{"compound": "Ag5Sn", "space_group": "No. 65", "system": "(100) surface, 8.4 Å film", "method": "HSE", "work function [eV]": 4.24}
{"compound": "BaCaAu2", "space_group": "P4/mmm", "system": "(110) surface, 10.6 Å film", "method": "AM05", "work function [eV]": 1.74}
{"compound": "V4Au2CN", "space_group": "P-3m1", "system": "(10-10) surface, 10.1 Å film", "method": "GGA-PBEsol", "work function [eV]": 3.82}
{"compound": "N5ScZr4", "space_group": "No. 87", "system": "(110) surface, 15.2 Å film", "method": "DFT-LDA", "work function [eV]": 2.71}
{"compound": "CuHfPd", "space_group": "No. 107", "system": "(100) surface, 8.4 Å film", "method": "r2SCAN+SOC", "work function [eV]": 4.10}
{"compound": "PdRuZr2", "space_group": "No. 123", "system": "(110) surface, 6.8 Å film", "method": "v2-sregTM", "work function [eV]": 4.06}
{"compound": "AuSn4", "system": "(010) slab, about 12 Å thick, with Sb for the outermost Sn", "method": "HSE", "work function [eV]": 4.50}
{"compound": "BiCa", "space_group": "No. 194", "system": "(10-10) surface, 8.4 Å film", "method": "GGA-PBEsol", "remark": "doubtful", "work function [eV]": 2.84}
{"compound": "Pt2AuAg8", "space_group": "C2/m", "system": "(100) surface, 21.0 Å film", "method": "WC", "work function [eV]": 4.93}
{"compound": "In2IrMg4Pd", "space_group": "No. 187", "system": "(11-20) surface, 9.2 Å film", "method": "r²SCAN", "work function [eV]": 4.06}
{"compound": "BaP2RhRu", "space_group": "No. 119", "system": "(100) surface, 7.9 Å film", "method": "HSE", "work function [eV]": 4.12}
{"compound": "HfGeS", "space_group": "P4/nmm", "system": "(100) surface, 7.2 Å film", "method": "r²SCAN", "remark": "doubtful", "work function [eV]": 4.58}